First-principles data

Within r2SCAN, a Cd_Ag center (16-fold site) in rhombohedral Au7Ag6 (space group R-3m) (on 1 of 24 sublattice sites) is found to have a lattice constant a of 5.482 Å, a lattice constant c of 27.93 Å, a mean distance from the doped site to its 16 nearest neighbours of 3.243 Å and a change in volume per atom of 0.292 %.
tetragonal RuIrO4 (space group I4_1md) was studied in r2SCAN, where its lattice constant a equals 6.338 Å, its lattice constant c equals 6.273 Å, its density equals 9.418 g/cm³, its mean distance to the nearest neighbour equals 1.947 Å and its mean distance from Ru to its 6 nearest neighbours equals 1.971 Å.